First-principles data

When the Sn adatom defect in free-standing monolayer SnO is calculated with r2SCAN+rVV10 (remark: such values missed their lab check), the (+2/+1) level relative to the valence band maximum is -0.19 eV, the (+2/+1) level's depth below the conduction band minimum is 3.61 eV, the (+2/+1) transition level referenced to vacuum is -6.04 eV, the (+1/0) level relative to the valence band maximum is 1.53 eV, the (+1/0) level's depth below the conduction band minimum is 1.89 eV and the (+1/0) transition level referenced to vacuum is -4.32 eV. We ran PBEsol on HSE06 geometries on interstitial O in cubic Y2O3 (Ia-3) (charge -1, spin 1/2, about C1 symmetry, nucleus: Y with 6 O at 2.24 to 2.32 Å, 3.96 Å from the atom with the most spin) (remark: this charge is never the stable one; the isotropic part lacks core polarization) and found that its isotropic hyperfine constant a of yttrium-89 is -0.46 MHz and its ⁸⁹Y dipolar hyperfine coupling constant T (A∥ = A_iso + 2T) is -0.93 MHz.